Simulation summary

Al1 N5 Sc4 (Cmc21)
functional: DFT (r2SCAN)
volume per atom: 11.1 Å3/atom

MnGaVO4(AsO4) (P1)
functional: hybrid DFT (HSE06)
calculated E_g^dir: 3.71 eV
density: 3.15 g cm⁻³
E_hull (compound itself excluded from the hull): 37 meV/atom